| formula | space group | case | theory | remark | result |
|---|---|---|---|---|---|
| the aqueous cleavage of the Si-O bond of Si(OSiH3)(CH3)2-OSiH3 (a cluster model of a low-k organosilicate) by HF with H3PO4 | - | 3 further explicit waters, etchant at 1 mol/L, its parts already together, an alternative to the lowest path found, direct path with no adduct | ωB97M-V/SMD//B3LYP-D4 | this method missed its lab check | overall free-energy barrier ΔG‡ (25 °C, largest climb from the reactants or any earlier minimum) 90.8 kJ/mol |
| gaseous Rh(CH3)2F4 | - | - | ωB97X-D3(BJ) | - | μ 1.29 D |
| β-Ga2O3 | - | (H_{i} + Ge_{Ga}) complex, charge 0, on the Ga site with 4 O at 1.84 to 1.87 Å, atom: O with 1 Ge at 1.85 Å and 2 Ga at 1.87 to 2.03 Å, 1.9 Å from the defect | HSE06 ΔSCF on r²SCAN geometries | such values missed their lab check | O 1s binding energy shift with respect to the corresponding site in the pristine bulk 0.22 eV; ΔEB(O 1s) relative to the perfect-crystal O site average 0.35 eV |
| Cl-terminated Si0.5Ge0.5(100)-(2×1) with one Cl per dimer atom | - | etch step (*Si)2SiCl2 + Cl2(g) → (*Si)SiCl3 + *SiCl (Cl2 breaking the Si-Si back bond; once the site has reacted with 1 Cl2), at the Si that starts bonded to Cl at 2.04, Cl at 2.06, Si at 2.33 and Si at 2.33 Å, whose 2.33 Å bond breaks, 1.22 nm² cell | transition-state theory on r²SCAN+rVV10 | this method missed its lab check on barriers; a higher saddle may lie on the way; a lower path may exist; includes the strain of a crowded layer; one random arrangement of the alloy | log10(r/s⁻¹) for barrier crossing per vacant site from the gas at 1 Torr and 25 °C -11.3; log10(r/s⁻¹) for barrier crossing per vacant site from the gas at 1 Torr and 250 °C -5.5; log10(r/s⁻¹) for barrier crossing per vacant site from the gas at 1 Torr and 600 °C -2.3; log₁₀ of the surface reaction rate constant k (s⁻¹) from the adsorbed state at 25 °C -4.9; log₁₀ of the surface reaction rate constant k (s⁻¹) from the adsorbed state at 250 °C 2.1 |
| o-HfO2 | Pca2_1 | point defect Si_{Hf}, net spin 1 μB at charge -1 and 0 μB at charge -2 | r2SCAN | such energies were too low in their lab check | vertical defect-to-conduction-band transition energy, initial charge -2 1.83 eV; vertical PL energy, valence band hole captured by the defect at q = -2 3.10 eV |
| Si(111):H (one H per top Si atom) after exchange of 5.2 H per nm² for Cl | - | one impact of a neutral 25 eV Ar atom, incident along the normal, aimed at a point 0.1 Å from the highest Si atom, on a line that passes 0.10 Å from H 1.5 Å above the top and 0.10 Å from Si at the top, slab at 0 K, depths below the host's highest atom, negative above it | r²SCAN molecular dynamics | one trajectory, not a mean | instantaneous depth of the bombarding particle 35.1 fs into the trajectory -1.30 Å; instantaneous depth of the bombarding particle 46.5 fs into the trajectory -0.70 Å; instantaneous depth of the bombarding particle 110 fs into the trajectory 0.07 Å; instantaneous depth of the bombarding particle 193.6 fs into the trajectory -0.26 Å; instantaneous depth of the bombarding particle 268.4 fs into the trajectory -2.12 Å; instantaneous depth of the bombarding particle 308 fs into the trajectory -3.41 Å |
| hexagonal BN | - | (C_{N} + B_{N}) complex, at the measured lattice, charge +3, atom: B with 1 C at 1.54 Å, 2 N at 1.54 to 1.57 Å and 1 B at 1.93 Å, part of the defect | PBEsol ΔSCF on r²SCAN geometries | such values missed their lab check, which had only other elements | binding-energy shift of the B 1s photoemission peak from its position in the defect-free material 3.98 eV |
| orthorhombic Hf0.5Zr0.5O2(100) on amorphous SiO2 | - | O atom (bonded to 1 Si at 1.64 Å, 1 Zr at 2.18 Å and 1 Hf at 2.27 Å; 2.9 Å from the defect's centre; 0.1 Å into the orthorhombic Hf0.5Zr0.5O2 from the interface) at an O vacancy with added Cl (charge -1; 0.1 Å into the amorphous SiO2 from the interface) in a stack | HSE06 | one small model of the interface; the alloy is an ordered stand-in; includes a wider rearrangement of the stack; atoms move off their sites | O IAO charge (ground state) -0.88 e |
| α-cristobalite SiO2(101) surface with a single-silanol density of 4.9 nm⁻² | - | reaction O-Ru(C5H5)* + N2H4 → O-Ru(NHNH2)* + CpH (co-reactant's ligand exchange; following O-H* + RuCp2 → O-Ru(C5H5)* + CpH; the grafted Ru is bonded to one O and one OH of the surface), 1.63 nm² cell | r²SCAN+rVV10 | this method missed its lab check on barriers; a spin crossing wasn't calculated; the path ends above the lowest product, and the step's own rise may be far lower | energetic span of the reaction path, desorption included (largest rise from any state to a later one) 4.01 eV |
| Ir(111), with a quarter layer of O in fcc hollows (2×2) | - | F atom (bonded to Ti, and to Ir of the surface; F-Ti 2.08 Å, F-surface Ir 2.06 Å) of intact adsorbed TiF4, coverage 0.98 per nm² | RPBE ΔSCF on r²SCAN+rVV10 geometries | not checked against measurements; partly dissociated, with a bond stretched by over 18%; a bond of the surface opens | F 1s binding energy shift relative to F bonded to Ti in gas-phase TiF4 (work function of the adsorbate-free surface added) -3.99 eV |
| cubic Al | Fm-3m | point defect Mo_{Al} | optB86b-vdW on r²SCAN geometries | not checked against measurements | Mo defect formation energy (reference: elemental bulk Mo) -0.66 eV |
| cubic ZrN | Fm-3m | in uniaxial strain normal to (100), lateral lattice held | r2SCAN | past the first instability in r2SCAN | ΔV/V0 at 12% tensile strain 12.0 %; ΔV/V0 at 15% tensile strain 15.0 %; ΔV/V0 at 18% tensile strain 18.0 % |